Computed values

| formula | space group | system | functional | remark | result |
|---|---|---|---|---|---|
| Sc2ZnSnO6 | R3 | -1% uniaxial strain along [0001] | r2SCAN | - | E$_{strained}$ − E$_{unstrained}$ 0.686 meV per atom; tension-positive uniaxial stress -1.892 GPa |
| MgCdSc8Zr2 | I4/mmm | +1.6% biaxial strain in the (110) plane, other dimensions held | PET-OMat-S (machine-learned potential) | - | E$_{strained}$ − E$_{unstrained}$ 4.851 meV per atom; mean in-plane normal stress in the tension-positive convention 1.969 GPa |
| LiYS$_2$ | I4$_1$/amd, #141 | biaxially strained by +1.6% in the (001) plane, cell otherwise fixed | SevenNet-l3i5 (machine-learned potential) | - | E$_{strained}$ − E$_{unstrained}$ 5.782 meV per atom; mean in-plane normal stress in the tension-positive convention 2.656 GPa |
| In$_2$Al$_2$PAs$_3$ | P$\bar{4}$m2, #115 | biaxially strained by +1% in the (110) plane | rev-vdW-DF2 | - | E$_{strained}$ − E$_{unstrained}$ 1.404 meV per atom; mean in-plane normal stress in the tension-positive convention 0.865 GPa |
| InGa$_6$As$_5$Sb$_2$ | Imm2, #44 | biaxially strained by -1% in the (001) plane | PBEsol | - | E$_{strained}$ − E$_{unstrained}$ 1.540 meV per atom; mean in-plane normal stress in the tension-positive convention -0.992 GPa |
| Ag$_2$ZnSiO$_4$ | Pc, #7 | uniaxial ε_[001] = +1%, ε$_⊥$ = 0 | PBEsol | - | E$_{strained}$ − E$_{unstrained}$ 0.569 meV per atom; tension-positive uniaxial stress 1.435 GPa |
| ZrSi$_2$CGe$_2$ | Imm2, #44 | biaxially strained by +3% in the (100) plane, cell otherwise fixed | PBEsol | doubtful | E$_{strained}$ − E$_{unstrained}$ 25.45 meV per atom |
| beta-PbO2 | P42/mnm | -1.5% uniaxial strain along [100] | r2SCAN+rVV10 | doubtful: the cells may differ in a second way, such as a distortion that only some of them made, so their differences needn't come from the stated change | E$_{strained}$ − E$_{unstrained}$ -0.196 meV per atom; tension-positive uniaxial stress -0.487 GPa |
| HgBe$_3$S$_2$Se$_2$ | Pmm2, #25 | biaxially strained by +1.6% in the (001) plane, cell otherwise fixed | LAK | - | E$_{strained}$ − E$_{unstrained}$ 4.731 meV per atom; mean in-plane normal stress in the tension-positive convention 2.474 GPa |
| BSi2As | I-42d | +1.5% biaxial strain in the (001) plane, other dimensions held | r2SCAN | - | E$_{strained}$ − E$_{unstrained}$ 6.098 meV per atom; mean in-plane normal stress in the tension-positive convention 3.917 GPa |
| Na$_2$NiZnO$_4$ | P2/m, #10 | uniaxial strain ∥ [100]: +1.2% | HISS | - | E$_{strained}$ − E$_{unstrained}$ 0.995 meV per atom; tension-positive uniaxial stress 2.738 GPa |
| Ga4AlP4As | Imm2 | +1.6% biaxial strain in the (010) plane, other dimensions held | PBEsol | - | E$_{strained}$ − E$_{unstrained}$ 6.414 meV per atom; mean in-plane normal stress in the tension-positive convention 3.003 GPa |
| β-Ga$_2$O$_3$ | C2/m, #12 | biaxially strained by -1.5% in the (001) plane | GFN1-xTB (tight binding) | - | E$_{strained}$ − E$_{unstrained}$ 3.982 meV per atom; mean in-plane normal stress in the tension-positive convention -3.897 GPa |
| InGaAl3P5 | Imm2 | -0.5% biaxial strain in the (001) plane | GFN1-xTB (tight binding) | - | E$_{strained}$ − E$_{unstrained}$ 0.337 meV per atom; mean in-plane normal stress in the tension-positive convention -0.482 GPa |
| NiAg$_5$ | Cmmm, #65 | biaxially strained by -0.75% in the (001) plane | EAM (force field) | - | E$_{strained}$ − E$_{unstrained}$ 0.592 meV per atom; mean in-plane normal stress in the tension-positive convention -0.784 GPa |
| Sb$_2$ScAlO$_6$ | R3m, #160 | applied [1$\bar{1}$00]–[0001] shear of +2.25% | PBEsol | - | E$_{strained}$ − E$_{unstrained}$ 0.490 meV per atom; shearing stress 0.550 GPa |
| Al$_3$As$_2$Sb | P3m1, #156 | biaxially strained by +2% in the (0001) plane, cell otherwise fixed | r2SCAN | - | E$_{strained}$ − E$_{unstrained}$ 9.867 meV per atom; mean in-plane normal stress in the tension-positive convention 3.046 GPa |
| Rb$_2$Cu$_2$HfS$_4$ | C222, #21 | uniaxial strain ∥ [001]: +1.5% | LDA+U | - | E$_{strained}$ − E$_{unstrained}$ 1.141 meV per atom; tension-positive uniaxial stress 1.114 GPa |
| AlB$_2$N$_3$ | I$\bar{4}$m2, #119 | biaxially strained by -0.5% in the (001) plane | PBEsol | - | E$_{strained}$ − E$_{unstrained}$ 0.774 meV per atom; mean in-plane normal stress in the tension-positive convention -3.131 GPa |
| monoclinic Cu$_2$GeS$_3$ | - | biaxially strained by +1.5% in the (001) plane, cell otherwise fixed | PBEsol | - | E$_{strained}$ − E$_{unstrained}$ 5.038 meV per atom; mean in-plane normal stress in the tension-positive convention 2.894 GPa |
| ScInAl$_2$N$_4$ | C2/m, #12 | biaxially strained by +2% in the (001) plane | MACE-MPA-0 (machine-learned potential) | - | E$_{strained}$ − E$_{unstrained}$ 9.367 meV per atom; mean in-plane normal stress in the tension-positive convention 6.972 GPa |
| SrLu$_2$S$_2$H$_4$ | I4/mmm, #139 | uniaxial ε_[100] = +1%, ε$_⊥$ = 0 | PBEsol | - | E$_{strained}$ − E$_{unstrained}$ 0.714 meV per atom; tension-positive uniaxial stress 1.613 GPa |
| NiRhF$_6$ | R$\bar{3}$, #148 | biaxially strained by -1.2% in the (0001) plane | PET-OMat-S (machine-learned potential) | - | E$_{strained}$ − E$_{unstrained}$ 0.545 meV per atom; mean in-plane normal stress in the tension-positive convention -0.597 GPa |
| Si$_7$C | P$\bar{4}$m2, #115 | biaxially strained by +1% in the (001) plane, cell otherwise fixed | MEAM (force field) | - | E$_{strained}$ − E$_{unstrained}$ 2.642 meV per atom; mean in-plane normal stress in the tension-positive convention 2.372 GPa |